Simulation summary

We ran HSE06 ΔSCF on r2SCAN geometries on a Li atom occupying a Zn lattice site complexed with interstitial H (Li_Zn–H_i) in wurtzite zinc monoxide [P6_3mc] (charge 0, atom: Li with 4 O at 1.87 to 2.28 Å and 3 Zn at 2.61 Å, part of the defect) (remark: such values missed their lab check, which had only other elements) and found that its Li 1s core-level binding energy shift relative to substitutional Li on the Zn site in charge state -1 is 0.83 eV.